* SrCu₂Si in R3̄m, no. 166: r²SCAN least plasma energy over polarisations 3.32 eV, share of sunlight that a flat surface absorbs 43 %, plasmonic quality −ε1/ε2 at 555 nm 0.73, reflectance at 555 nm 61 %, transmittance of daylight through a film 10 nm thick 42 %, contrast of the reflectance between polarisations at 555 nm 18 points
* LuCo₃B₂ in P6/mmm, no. 191: r²SCAN+rVV10, from the Fermi surface mean plasma frequency 3.52 eV